PW6B95-D3(BJ)//ωB97X-D3(BJ) run on the gas-phase silylation RhH(CO)4 + SiH4 → Rh(SiH3)(CO)4 + H2 (remark: not checked against measurements) finished: enthalpy change of the reaction at 298 K = -31.7 kJ/mol